First-principles data

HfRuIr2 (P4/mmm) by r²SCAN -> worst-axis ρ$_{0λ}$ 6.41 ×10⁻¹⁶ Ω m²
Re$_{2}$SbO$_{6}$ (C2/c) by r²SCAN -> elastic stiffness C44 189 GPa, elastic stiffness C55 81.2 GPa, elastic stiffness C66 88.8 GPa, elastic stiffness C15 -32.9 GPa, elastic stiffness C25 -14.4 GPa, elastic stiffness C35 -36.3 GPa
Tl10Hg3Cl16 (I4/m) by r²SCAN+rVV10 -> E_above_hull 9 meV/atom, E$_{coh}$ 2.72 eV atom⁻¹, density 6.53 g/cm³, E$_{form}$ (SOC) -1.047 eV atom⁻¹
ScZr$_{4}$Rh (C2/m) by r²SCAN -> worst-axis ρ$_{0λ}$ 27.2 ×10⁻¹⁶ Ω m²
Sc2Ti2Ge2C (I4/mmm) by r²SCAN -> worst-axis ρ$_{0λ}$ 31.7 ×10⁻¹⁶ Ω m², transport spin polarization 23 %
La$_{2}$IrGa$_{2}$ (C2/m) by r²SCAN -> elastic stiffness C11 83.2 GPa, elastic stiffness C12 63.8 GPa, elastic stiffness C13 51.7 GPa, elastic stiffness C22 89.8 GPa, elastic stiffness C23 73.3 GPa, elastic stiffness C33 104 GPa
FeRhSbO$_{6}$ (P$\bar{3}$1c) by r²SCAN+U -> elastic stiffness C11 347 GPa, elastic stiffness C12 168 GPa, elastic stiffness C13 131 GPa, elastic stiffness C33 221 GPa, elastic stiffness C44 97.2 GPa, elastic stiffness C15 -12.6 GPa
Y$_{3}$Pt$_{12}$Sn (P4/mmm) by r²SCAN -> V/N 17.0 Å3/atom
BiInS$_{2}$ (P2) by HSE06 -> theoretical energy gap including spin-orbit interaction 0.00 eV
Ba$_{3}$Cu$_{2}$Zn$_{2}$P$_{4}$ (P$\bar{3}$m1) by r²SCAN -> bulk elastic modulus 64 GPa
TlLaCdSe$_{3}$ (Cmcm) by r²SCAN+rVV10 -> electron occupation of the 6s subshell per thallium atom 1.9, VBM-referenced center of mass of the occupied Tl 6s partial DOS -4.25 eV, electron occupation of the 6p subshell per thallium atom 0.9, electron occupation of the 5d subshell per lanthanum atom 1.8, electron occupation of the 4f subshell per lanthanum atom 0.2, VBM-referenced center of mass of the occupied La 4f partial DOS -0.96 eV
RuAs (Pnma) by r²SCAN -> net magnetization 0.00 μ_B/atom